Simulation summary

GaCoFe4 [P4/mmm]
functional: r2SCAN
calculated density: 8.17 g/cc
signed distance to the hull of all other phases (positive above): 80 meV atom⁻¹
cohesive energy of the solid: 4.45 eV/atom
density of states at the Fermi level: 0.54 per eV per atom

CdCu2GeSe2S2 [C2]
functional: r2SCAN+rVV10
calculated density: 5.26 g/cc
signed distance to the hull of all other phases (positive above): 12 meV atom⁻¹
cohesive energy of the solid: 3.60 eV/atom

TaTiSr3O7 [I4mm]
functional: r2SCAN
calculated density: 6.17 g/cc
signed distance to the hull of all other phases (positive above): 17 meV atom⁻¹
cohesive energy of the solid: 6.41 eV/atom
density of states at the Fermi level: 0.20 per eV per atom

RuSmGe [P4/nmm]
functional: r2SCAN
calculated density: 8.71 g/cc
signed distance to the hull of all other phases (positive above): 33 meV atom⁻¹
density of states at the Fermi level: 0.70 per eV per atom

AgLa3SiS7 [P6_3]
functional: r2SCAN
calculated density: 4.65 g/cc
signed distance to the hull of all other phases (positive above): -32 meV atom⁻¹
cohesive energy of the solid: 5.20 eV/atom

ZnC2O4N4H6 [Pc]
functional: r2SCAN+rVV10
calculated density: 2.58 g/cc
signed distance to the hull of all other phases (positive above): 122 meV atom⁻¹
cohesive energy of the solid: 4.32 eV/atom

CdAl4As4S [R3m]
functional: r2SCAN
calculated density: 3.89 g/cc
signed distance to the hull of all other phases (positive above): 158 meV atom⁻¹
cohesive energy of the solid: 3.50 eV/atom
density of states at the Fermi level: 0.19 per eV per atom

Al4PdTi3 [P4/mmm]
functional: r2SCAN
calculated density: 4.75 g/cc
signed distance to the hull of all other phases (positive above): 19 meV atom⁻¹
cohesive energy of the solid: 4.63 eV/atom
density of states at the Fermi level: 0.62 per eV per atom

Sc3Sb2Se [Immm]
functional: r2SCAN
calculated density: 5.32 g/cc
signed distance to the hull of all other phases (positive above): 20 meV atom⁻¹
cohesive energy of the solid: 4.62 eV/atom
density of states at the Fermi level: 0.37 per eV per atom

Pb6Te5 [C2/m]
functional: r2SCAN+rVV10
calculated density: 8.16 g/cc
signed distance to the hull of all other phases (positive above): 130 meV atom⁻¹
cohesive energy of the solid: 3.15 eV/atom
density of states at the Fermi level: 0.13 per eV per atom

HfCu6Al6 [Immm]
functional: r2SCAN
calculated density: 6.71 g/cc
signed distance to the hull of all other phases (positive above): -37 meV atom⁻¹
cohesive energy of the solid: 4.28 eV/atom
density of states at the Fermi level: 0.30 per eV per atom

Cr2UO6 [P-31m]
functional: r2SCAN
calculated density: 7.29 g/cc
signed distance to the hull of all other phases (positive above): -18 meV atom⁻¹
cohesive energy of the solid: 6.09 eV/atom
expt.: Cr2UO6 (phase not stated): density = 7.31 g/cm³ (calculated from X-ray cell, powder X-ray diffraction)

AlMg2CuSe4 [I-42m]
functional: r2SCAN
calculated density: 3.95 g/cc
signed distance to the hull of all other phases (positive above): 18 meV atom⁻¹
cohesive energy of the solid: 3.72 eV/atom

Al2ZnHf [P4/mmm]
functional: r2SCAN
calculated density: 7.58 g/cc
signed distance to the hull of all other phases (positive above): -11 meV atom⁻¹
cohesive energy of the solid: 4.20 eV/atom
density of states at the Fermi level: 0.24 per eV per atom

Sn2Sc [I4_1/amd]
functional: r2SCAN
calculated density: 6.63 g/cc
signed distance to the hull of all other phases (positive above): -10 meV atom⁻¹
cohesive energy of the solid: 3.96 eV/atom
density of states at the Fermi level: 0.48 per eV per atom

ZrB [R-3m]
functional: r2SCAN+D4
calculated density: 6.13 g/cc
signed distance to the hull of all other phases (positive above): 51 meV atom⁻¹
density of states at the Fermi level: 0.30 per eV per atom
expt.: ZrB (NaCl type, Fm-3m): density = 6.7 g/cm³ (from X-rays)

SnY2Se [I4_1/amd]
functional: r2SCAN
calculated density: 5.70 g/cc
signed distance to the hull of all other phases (positive above): -5 meV atom⁻¹
cohesive energy of the solid: 4.98 eV/atom
density of states at the Fermi level: 0.16 per eV per atom

AlCu2BSe4 [I-4]
functional: r2SCAN+rVV10
calculated density: 5.26 g/cc
signed distance to the hull of all other phases (positive above): 31 meV atom⁻¹
cohesive energy of the solid: 4.08 eV/atom

BeAg2GeO4 [I-4]
functional: r2SCAN
calculated density: 6.37 g/cc
signed distance to the hull of all other phases (positive above): 19 meV atom⁻¹
cohesive energy of the solid: 4.57 eV/atom

AuCuS [Cmcm]
functional: r2SCAN
calculated density: 7.86 g/cc
signed distance to the hull of all other phases (positive above): 40 meV atom⁻¹
cohesive energy of the solid: 3.58 eV/atom

NiLa2Si [Amm2]
functional: r2SCAN+rVV10
calculated density: 6.35 g/cc
signed distance to the hull of all other phases (positive above): 32 meV atom⁻¹
cohesive energy of the solid: 5.12 eV/atom
density of states at the Fermi level: 0.65 per eV per atom

InZn2Zr [P4/mmm]
functional: r2SCAN
calculated density: 7.72 g/cc
signed distance to the hull of all other phases (positive above): -5 meV atom⁻¹
cohesive energy of the solid: 3.12 eV/atom
density of states at the Fermi level: 0.33 per eV per atom

BePr2CaO5 [Pna2_1]
functional: r2SCAN
calculated density: 6.07 g/cc
signed distance to the hull of all other phases (positive above): -17 meV atom⁻¹

NbBa3As3O [Pnma]
functional: r2SCAN
calculated density: 4.81 g/cc
signed distance to the hull of all other phases (positive above): -80 meV atom⁻¹
cohesive energy of the solid: 4.69 eV/atom

CaGa2Te4 [I422]
functional: r2SCAN
calculated density: 5.16 g/cc
signed distance to the hull of all other phases (positive above): 47 meV atom⁻¹
cohesive energy of the solid: 3.20 eV/atom

ZrSc6S8 [Fm-3m]
functional: r2SCAN
calculated density: 3.67 g/cc
signed distance to the hull of all other phases (positive above): 38 meV atom⁻¹
cohesive energy of the solid: 5.68 eV/atom
density of states at the Fermi level: 0.48 per eV per atom

Zn11NiLa [C2/m]
functional: r2SCAN
calculated density: 7.64 g/cc
signed distance to the hull of all other phases (positive above): 63 meV atom⁻¹
cohesive energy of the solid: 2.15 eV/atom
density of states at the Fermi level: 0.35 per eV per atom

CdGaAsS [Pmn21]
functional: r2SCAN+rVV10
calculated density: 5.08 g/cc
signed distance to the hull of all other phases (positive above): 11 meV atom⁻¹
cohesive energy of the solid: 3.23 eV/atom

GaTe [R3m]
functional: r2SCAN+D4
calculated density: 5.35 g/cc
signed distance to the hull of all other phases (positive above): -85 meV atom⁻¹
expt.: GaTe (monoclinic, C2/m): density = 5.44 g/cm³

Pd3Pb2Sb [P63/mmc]
functional: r2SCAN+rVV10
calculated density: 11.21 g/cc
signed distance to the hull of all other phases (positive above): 18 meV atom⁻¹
cohesive energy of the solid: 4.06 eV/atom
density of states at the Fermi level: 0.45 per eV per atom

La2Te [I4/mmm]
functional: r2SCAN+rVV10
calculated density: 7.07 g/cc
signed distance to the hull of all other phases (positive above): -8 meV atom⁻¹
cohesive energy of the solid: 4.89 eV/atom
density of states at the Fermi level: 0.88 per eV per atom

Co2Si-type Sr2Ge
functional: r2SCAN+rVV10
calculated density: 4.14 g/cc
signed distance to the hull of all other phases (positive above): -63 meV atom⁻¹
cohesive energy of the solid: 3.31 eV/atom